Ni3S4 in Fd-3m | r2SCAN | mass density: 4.84 g/cm^3 | energy above the lowest-energy combination of other phases: -23 meV per atom | cohesive energy Ec: 4.17 eV per atom | electronic density of states at the Fermi level N(EF): 0.41 per eV per atom [expt.: density = 4.7458 g/cm³ (300 K)]
ordered Cd0.5Zn0.5BeTe2 in I-4, No. 82 | r2SCAN | mass density: 5.47 g/cm^3 | energy above the lowest-energy combination of other phases: 23 meV per atom | cohesive energy Ec: 2.90 eV per atom
SiB31P32 in P-43m, No. 215 | r2SCAN+rVV10 | mass density: 2.98 g/cm^3 | energy above the lowest-energy combination of other phases: 30 meV per atom | cohesive energy Ec: 5.36 eV per atom | electronic density of states at the Fermi level N(EF): 0.09 per eV per atom
TlGaSiSe4 in I222, No. 23 | r2SCAN+rVV10 | mass density: 5.21 g/cm^3 | energy above the lowest-energy combination of other phases: -17 meV per atom | cohesive energy Ec: 3.62 eV per atom
Th2GeC in R-3m | r2SCAN+rVV10 | mass density: 9.81 g/cm^3 | energy above the lowest-energy combination of other phases: 105 meV per atom | cohesive energy Ec: 6.68 eV per atom | electronic density of states at the Fermi level N(EF): 0.37 per eV per atom
RhVO4 in C2/m, No. 12 | r2SCAN+U | mass density: 4.95 g/cm^3 | energy above the lowest-energy combination of other phases: 23 meV per atom
LiTi16Ta5C14O9 in P1 | r2SCAN | mass density: 7.12 g/cm^3 | energy above the lowest-energy combination of other phases: 5 meV per atom | cohesive energy Ec: 7.23 eV per atom | electronic density of states at the Fermi level N(EF): 0.30 per eV per atom
GeSe in P2_13, No. 198 | r2SCAN | mass density: 5.00 g/cm^3 | cohesive energy Ec: 3.37 eV per atom [expt.: GeSe (Pnma): density = 5.6 g/cm³, cohesive energy = 642 kJ/mol (heats of formation)]
CrSi2-type NbGe2 | r2SCAN-L | mass density: 8.10 g/cm^3 | electronic density of states at the Fermi level N(EF): 0.49 per eV per atom [expt.: density = 8.2 g/cm³ (CrSi2 type, x-ray density)]
ZrGe2 in I41/amd | r2SCAN | mass density: 7.17 g/cm^3 | energy above the lowest-energy combination of other phases: -42 meV per atom | cohesive energy Ec: 5.11 eV per atom | electronic density of states at the Fermi level N(EF): 0.26 per eV per atom
Dy6H in P-31m, No. 162 | r2SCAN | mass density: 8.47 g/cm^3 | electronic density of states at the Fermi level N(EF): 0.924 per eV per atom
AgSbO3 in Pmma, No. 51 | SCAN | mass density: 7.07 g/cm^3
GeNb3S6 in R-3c | r2SCAN+rVV10 | mass density: 4.63 g/cm^3 | energy above the lowest-energy combination of other phases: -9 meV per atom | cohesive energy Ec: 5.42 eV per atom | electronic density of states at the Fermi level N(EF): 0.29 per eV per atom [expt.: GeNb3S6 (2H-NbS2 superstructure, hexagonal): density = 4.64 g/cm³ (calculated from lattice parameters, X-ray)]
LuSnF7 in P2_1/c, No. 14 | r2SCAN | mass density: 5.60 g/cm^3 | energy above the lowest-energy combination of other phases: -67 meV per atom | cohesive energy Ec: 5.00 eV per atom
In3SbAsP in Cm, No. 8 | r2SCAN+rVV10 | mass density: 5.42 g/cm^3 | energy above the lowest-energy combination of other phases: 22 meV per atom | cohesive energy Ec: 3.17 eV per atom
CsSc5Al2Hf2N10 in P-3m1 | r2SCAN+rVV10 | mass density: 6.12 g/cm^3 | energy above the lowest-energy combination of other phases: 81 meV per atom | cohesive energy Ec: 6.40 eV per atom